DFT results

formula	space group	method	result
I3 Nb1 S1	Pna21	HSE	calculated least direct gap 1.92 eV
Ta2V4O9	C2/c	r2SCANh	calculated least direct gap 1.62 eV; calculated band gap with spin-orbit coupling 1.57 eV; density 7.16 g/cm³; energy above competing phases 19 meV/atom
Br3 Cl1 Cs2 Hg1	Pnma	r2SCAN+rVV10	calculated least direct gap 2.85 eV
SrHf(BO3)2	R-3	HSE	calculated least direct gap 7.18 eV